DFT results

At the r2SCAN level, CaAg2CuF6 in P21/c shows a pressure coefficient of the band gap dE_g/dP of -46.6 meV/GPa, a calculated V(dE_g/dV) of 3.30 eV, a calculated dE_g^dir/d ln V of 3.17 eV, a relative change in magnetic moment per unit volumetric strain, (dM/M)/(dV/V) of 0.09 and a bulk modulus of 70.7 GPa.